First-principles data

a Σ7 (321)[-111] symmetric tilt boundary in fcc Au doped substitutionally with Pb (lead at an areal density of one atom per 0.32 nm² of interface, tensile loading normal to the interface at 0 K, no transverse strain allowed, 44-site bicrystal with a minimum width of 5.1 Å and interfaces 12 Å apart) was studied in r2SCAN meta-GGA (remark: not checked against measurements; the boundary with Pb rearranged before its highest stress), where its segregation-induced change in ideal GB tensile strength relative to the clean GB equals -32.2 %.